Relaxed structures from a DFT study of the aqueous oxidation of the Ge-Ge bond of GeH3-GeH3 (a cluster model of germanium) by ClO⁻; 3 further explicit waters, one-step oxidation

They can include metastable forms and fragments. Learned potentials proposed many of the starting structures.

The reactants' complex (1 Cl, 2 Ge, 12 H and 4 O atoms, charge -1, singlet), relaxed in B3LYP-D4 in a continuum of water:
19
pbc="F F F"
Ge -0.132 1.638 -1.171
Ge 2.008 1.803 -0.026
O -1.207 -1.652 0.718
Cl -1.706 -3.094 1.472
O -2.784 -1.26 -1.392
O -0.388 0.024 2.62
O 1.19 -2.117 -0.355
H -0.344 2.877 -2.067
H -0.185 0.385 -2.066
H -1.292 1.571 -0.16
H 3.169 1.851 -1.041
H 2.066 3.083 0.834
H 2.239 0.593 0.905
H -2.29 -0.636 -1.945
H -2.192 -1.402 -0.598
H 0.507 0.275 2.347
H -0.697 -0.605 1.906
H 0.293 -1.943 0.052
H 1.745 -1.391 -0.034

The products' complex (1 Cl, 2 Ge, 12 H and 4 O atoms, charge -1, singlet), relaxed in B3LYP-D4 in a continuum of water:
19
pbc="F F F"
Ge 0.207 0.175 2.122
Ge 2.213 1.643 0.028
O 0.815 0.541 0.441
Cl -1.859 -1.414 -2.845
O 0.832 -1.748 -1.152
O -1.327 1.281 -1.216
O -2.834 -1.9 0.121
H -0.81 1.268 2.484
H 1.425 0.18 3.06
H -0.439 -1.213 2.006
H 1.765 3.084 0.324
H 2.452 1.394 -1.465
H 3.402 1.221 0.907
H 0.02 -1.664 -1.697
H 0.831 -0.943 -0.588
H -1.507 0.479 -1.753
H -0.585 1.016 -0.629
H -2.534 -1.76 -0.807
H -2.071 -1.639 0.66
